Calculated properties

| crystal | system | method | remark | activation energy for reaction out of the adsorbed state from the Arrhenius equation at 250 °C [eV] | log10[k(250 °C)/s⁻¹] for the adsorbed precursor state reacting | log10(k_−1/s⁻¹) for the reverse step at 250 °C | log10 of the reactive sticking probability at 250 °C |
|---|---|---|---|---|---|---|---|
| dried non-crystalline SiO₂ featuring exposed, strained Si sites and free OH groups at an areal density of 1.4 nm⁻² | reaction O-H* + GeCl4 → O-GeCl3* + HCl, 1.45 nm² slab cell, gas phase at 10 Pa | transition-state theory on optB88-vdW//r²SCAN+rVV10 | r2SCAN+rVV10 missed its lab check on sticking probabilities; one patch of a glass that a learned potential made; the slab has a lower form | 1.04 | 1.5 | 2.8 | -8.4 |